First-principles data

SiNCl in No. 59 | r2SCAN+D4 | min. optical phonon freq. 127 cm^-1 | top of the phonon spectrum at Γ with the LO–TO correction applied 1018 cm^-1 | combined spectral width of the hyperbolic regions 533 cm^-1
moëloite (Pb6Sb6S17) | r2SCAN | net magnetization 0.0 μ_B/atom